DFT results

1. rhombohedral calcium hexafluorosilicate (CaSiF6) in R-3, neutral Ca vacancy, supercell of 32 atoms: r2SCAN+D3(BJ)-ATM total magnetic moment per cell 2 Bohr magnetons, highest spin moment of any atom 0.204 Bohr magnetons
2. Cr4CoGaS8 in F-43m: HSE12s (remark: doubtful) calculated widest band gap in the vicinity of the Fermi level 1.160 eV